* transition state of neutral hydrolysis of the Ga-N bond in GaCl2(H2O)-NHGa(OH)2(H2O) (GaN cluster) in aqueous solution, 3 further explicit waters, in pure water, hydrolysis; at this point: Ga-N breaks: B3LYP-D4/C-PCM Ga–N(leaving group) distance 3.199 angstrom, imag. freq. (abs. value) 65 cm⁻¹